Computed values

TiCu2Al3 in Pm
functional: optPBE-vdW
V/N: 14.7 Å3/atom

rhombohedral Ag3AuTeSe in R3, +1.6% (0001) biaxial strain
functional: HSE06
V/N: 25.0 Å3/atom

rhombohedral BaCN2 (barium carbodiimide) in R-3m, -0.5% (0001) biaxial strain
functional: HSE06
V/N: 20.3 Å3/atom

trigonal Sb2AlAs3 in P-3m1
functional: rSCAN
V/N: 22.4 Å3/atom

Mg3Rh2Cu in Cmmm
functional: HSE06
V/N: 14.9 Å3/atom

β1-Cu3Al in Fm-3m, +0.75% uniaxial strain along [111]
functional: MS-PBEl
V/N: 12.2 Å3/atom

hexagonal NbRu4Mo in P-6m2
functional: rMS-RPBEl
V/N: 14.6 Å3/atom

NbW3Al4 in Pm
functional: LDA
V/N: 15.1 Å3/atom

orthorhombic Nb6Cu3Ag in Amm2, -0.75% (010) biaxial strain
functional: HSE06
V/N: 16.0 Å3/atom

hexagonal Ag3Al in P-6m2
functional: PBEsol
V/N: 16.3 Å3/atom

rhombohedral LuScB2O6 in R-3, uniaxially strained by -1% along [0001]
functional: r2SCAN
V/N: 10.6 Å3/atom

tetragonal SrNiGe3 in I4mm
functional: N12
V/N: 18.3 Å3/atom